{"compound": "orthorhombic In2GaAl3Sb6", "space_group": "No. 21", "method": "GGA-PBEsol", "formation energy from the elements [eV/atom]": -0.10}